First-principles data

We ran r²SCAN on ZnMo2O7 (No. 205) and found that its total magnetic moment per atom is 0.0 μ_B/atom.